According to r²SCAN+rVV10, C16H18O6 (P-1, no. 2) has an average electron effective mass of 4.60 m_0.
According to DFT-r2SCAN, cubic double perovskite Sr2ScTaO6 has an average electron effective mass of 0.63 m_0.